DFT results

- Al2 Ti1 (Cmmm), V_Al-O_i, V_Al at Wyckoff 2d, cell setting with a < b: r2SCAN meta-GGA (remark: not checked against measurements) formation energy relative to the most stable O site in the extreme Al-rich limit, where a native defect has zero formation energy 1.28 eV, formation energy relative to the most stable O site in the extreme Ti-rich limit, where a native defect has zero formation energy 0.51 eV, formation energy relative to the most stable O site, at the midpoint of the chemical potential range 0.90 eV
- Al2 La1 (Fd-3m), V_Al-O_i: RPBE (remark: not checked against measurements) formation energy relative to the most stable O site in the extreme Al-rich limit, where a native defect has zero formation energy 1.68 eV, formation energy relative to the most stable O site in the extreme La-rich limit, where a native defect has zero formation energy 0.49 eV, formation energy relative to the most stable O site, at the midpoint of the chemical potential range 1.07 eV